DFT results

A neutral vacancy on the W sublattice (VW) (site 1 of 3) in ordered W$_{0.875}$Mo$_{0.125}$ (R$\bar{3}$m) (in the tungsten-rich limit, using a cell of 32 atoms) was studied in PET-OMat-S (machine-learned potential), where its formation energy equals 3.22 eV. A neutral vacancy on the Mo sublattice (v$_\text{Mo}$) (next to 4 Mo and 4 V) in Mo3 V2 (R$\bar{3}$m) (in the molybdenum-rich limit, using a cell of 35 atoms) was studied in r2SCAN, where its formation energy equals 3.93 eV. A neutral vacancy on the Pt sublattice (VPt) in Ca1 P1 Pt1 (P$\bar{3}$m1) (54-atom supercell, referenced to the pure elements) was studied in r2SCAN+SOC (remark: doubtful: it includes the strain energy of another functional's geometry), where its formation energy equals 1.85 eV. A neutral vacancy on the Ge sublattice (VGe) (site 2 of 2) in Ge1 Sb1 Sc1 Te4 (P1) (28-atom supercell, referenced to the pure elements) was studied in LDA (remark: doubtful: it includes the strain energy of another functional's geometry), where its formation energy equals 0.46 eV. A neutral vacancy on the Al sublattice (VAl) in Al1 Ba2 Te4 (P2$_1$/m) (28-atom supercell, referenced to the pure elements) was studied in rMS-RPBEl (remark: doubtful: it includes the strain energy of another functional's geometry), where its formation energy equals 3.50 eV. Within r2SCAN+D3(BJ)-ATM, a neutral vacancy on the Ge sublattice (VGe) in hexagonal rubidium hexafluorogermanate (P6$_3$mc) (36-atom supercell, referenced to the pure elements) (remark: doubtful: it includes the strain energy of another functional's geometry) is found to have a formation energy of 15.49 eV. Within PET-OMat-S (machine-learned potential), a neutral vacancy on the As sublattice (VAs) (next to 1 As, 1 Au and 2 Pt) in As8 Au1 Pt3 (R$\bar{3}$) (24-atom supercell, referenced to the pure elements) is found to have a formation energy of 1.91 eV. A neutral Ga vacancy (5-fold site) in YCu2Ga2 (P4/nmm) (30-atom cell, from the pure elements) was studied in r2SCAN+SOC (remark: doubtful: it includes the strain energy of another functional's geometry), where its formation energy equals 2.15 eV. A neutral vacancy on the Ge sublattice (VGe) in Ca1 Ge2 Pd1 Pt1 (I$\bar{4}$m2) (25-atom supercell, referenced to the pure elements) was studied in PBEsol, where its formation energy equals 1.58 eV. Within PBEsol, a neutral vacancy on the Au sublattice (VAu) (next to 8 Au, 1 Hf and 3 In) in Au6 Hf1 In1 (C2/m) (32-atom supercell, referenced to the pure elements) is found to have a formation energy of 0.43 eV. A neutral S vacancy (site 3 of 5) in Pb7S5SeTe (Cm) (42-atom cell, from the pure elements) was studied in HSE06 (remark: doubtful: it includes the strain energy of another functional's geometry), where its formation energy equals 2.26 eV. A neutral vacancy on the Ti sublattice (VTi) (next to 4 Mo and 10 Ti) in Mo1 Ti4 (P$\bar{1}$) (in the titanium-rich limit, using a cell of 30 atoms) was studied in PBEsol, where its formation energy equals 0.58 eV. Within PBEsol, a neutral vacancy on the Ge sublattice (VGe) (next to 2 Ge) in Ge3 La3 Pd1 (Imm2) (35-atom supercell, referenced to the pure elements) is found to have a formation energy of 2.02 eV. Within r2SCAN, a neutral Mg-on-V antisite in MgVRu2 (P4/mmm) (32-atom cell, from the pure elements) is found to have a formation energy of 2.16 eV. Within r2SCAN, neutral Zn on the Al site (ZnAl) (site 2 of 2) in Al4 Ge1 N6 Zn1 (Cm) (36-atom supercell, referenced to the pure elements) is found to have a formation energy of 4.67 eV. A neutral vacancy on the Hf sublattice (VHf) in ordered HfTa$_{0.5}$Nb$_{1.5}$C$_3$ (P$\bar{3}$m1) (36-atom supercell, referenced to the pure elements) was studied in PET-OMat-S (machine-learned potential), where its formation energy equals 6.13 eV.